With BEEF-vdW, we obtain for MgAu2Sn (P4/mmm) a formation energy of -0.3 eV/atom. With HSE, we obtain for orthorhombic ordered Mg0.5Cd0.25Hg0.25S0.25Se0.75 (Amm2) a formation energy of -1.0 eV/atom. With GGA-PBEsol, we obtain for MgLa2Y (P4/mmm) a formation energy of 0.0 eV/atom. With WC, we obtain for Zn5InGe (P4/mmm) (remark: doubtful: it includes the strain energy of another functional's geometry) a formation energy of 0.2 eV/atom. Calculations on rhombohedral cesium tin bromide (R-3c) with r2SCAN+rVV10 yield a formation energy of -1.5 eV/atom. Calculations on K2SeI4 (I4/mmm) with WC (remark: doubtful: it includes the strain energy of another functional's geometry) yield a formation energy of -1.0 eV/atom. Calculations on Ge5Si3 (Amm2) with r²SCAN yield a formation energy of 0.0 eV/atom. With r²SCAN, we obtain for BiGaS3 (P21/m) a formation energy of -0.6 eV/atom. Calculations on tetragonal CuPdNi2Ge2 (P4mm) with MACE-MPA-0 (machine-learned potential) yield a formation energy of -0.3 eV/atom. Calculations on tetragonal AgAuSn4 (P4/mmm) with GAM yield a formation energy of 0.1 eV/atom. Calculations on triclinic Na2BeGeSeS3 (P1) with PET-MAD-S 1.6 (machine-learned potential) yield a formation energy of -1.0 eV/atom. Calculations on BaMg2Au2 (I4/mmm) with DFT-LDA (remark: doubtful: it includes the strain energy of another functional's geometry) yield a formation energy of -0.6 eV/atom. Calculations on hexagonal TaRu7 (P-6m2) with SevenNet-0 (machine-learned potential) yield a formation energy of 0.0 eV/atom. With mBEEF, we obtain for Li2MgSnTe4 (P2/m) a formation energy of -0.6 eV/atom. With PET-MAD-S 1.6 (machine-learned potential), we obtain for trigonal CaMgAu2In2 (P-3m1) a formation energy of -0.6 eV/atom. With GGA-PBEsol, we obtain for MgZn4Se3Te2 (R3m) a formation energy of -0.6 eV/atom. With r²SCAN, we obtain for orthorhombic Rb2NbSeBr3F2 (Fmm2) a formation energy of -2.1 eV/atom. Calculations on hexagonal CaAuAs (P63mc) with PBEsol+D3(BJ) (remark: doubtful: it includes the strain energy of another functional's geometry) yield a formation energy of -0.9 eV/atom. With rVV10, we obtain for Mg2V2IBr7 (Cm) (remark: not the ground state) a formation energy of -1.4 eV/atom. With HSE, we obtain for tetragonal ordered CdS0.2Se0.8 (I-4) a formation energy of -0.8 eV/atom. Calculations on hexagonal Nb4AlGeC2 (P-6m2) with GGA-PBEsol yield a formation energy of -0.6 eV/atom. With PET-OMat-S+D3(BJ) (machine-learned potential), we obtain for orthorhombic ScInS3 (Cmc21) a formation energy of -1.3 eV/atom. Calculations on tetragonal KCs4CuO2Se (P4/mmm) with SCAN (remark: doubtful: it includes the strain energy of another functional's geometry) yield a formation energy of -1.2 eV/atom. With DFT-LDA, we obtain for orthorhombic Zn3Te2O (Cmc21) (remark: doubtful: it includes the strain energy of another functional's geometry) a formation energy of -0.7 eV/atom.